* Nb2C (space group P-3m1), dilute K solute: r²SCAN solution energy of K on the Nb site 6.48 eV, solution energy of K on the Nb site at saturation 6.48 eV, volume change per K atom substituting for Nb 6.3 Å3, binding energy E$_{bind}$ of the K–vacancy pair (K on the Nb sublattice) 1.12 eV